DFT results

r2SCAN meta-GGA predicts that cubic gallium(III) nitride (GaN) (Fm-3c, cubic) has a density of 4.10 g/cm³, an energy above competing phases of 303 meV/atom and a cohesive energy of 4.16 eV/atom. Experimentally, GaN (P63mc) has a cohesive energy of 4.67 eV per atom (heats of formation). Experimentally, GaN (wurtzite, P63mc) has a density of 6.15 g/cm³.